Formula; Symmetry; System; Method; Remark; Result
hexagonal copper monoselenide; -; -; r²SCAN; -; density of states within about 0.4 eV of the Fermi level 0.322 states/eV per atom
Li3Co2NiO6; C2/m; -; DFT-LDA; -; "density of states within about 0.4 eV of the Fermi level 0.462 states/eV per atom; spin polarisation near the Fermi level 34.90 %; largest spin moment on one atom 0.814 μB"
β-cobalt; -; -; GGA-PBE; doubtful; "density of states within about 0.4 eV of the Fermi level 2.296 states/eV per atom; highest zone-centre vibration of the computed cell 281.7 cm⁻¹"
VO2 (vanadium dioxide); I41/amd, tetragonal; -; r²SCAN; -; "density of states within about 0.4 eV of the Fermi level 0.559 states/eV per atom; spin polarisation near the Fermi level 99.97 %; largest spin moment on one atom 1.144 μB"
TiTa8AlC6; P-6m2, hexagonal; -; DFT-LDA; -; "density of states within about 0.4 eV of the Fermi level 0.450 states/eV per atom; largest spin moment on one atom 0.001 μB"
Ag5Hg; P3m1, trigonal; -; r²SCAN; -; density of states within about 0.4 eV of the Fermi level 0.254 states/eV per atom
Nb4SSe7; P3m1, trigonal; -3% biaxial strain in the (0001) plane, other dimensions held; GFN1-xTB (tight binding); -; "density of states within about 0.4 eV of the Fermi level 1.035 states/eV per atom; energy relative to the unstrained cell 12.39 meV/atom; mean in-plane stress, positive in tension -4.489 GPa"
Pt2NiCu9; P4/mmm, tetragonal; +3.6% shear strain between [001] and [100]; rSCAN; doubtful; density of states within about 0.4 eV of the Fermi level 0.427 states/eV per atom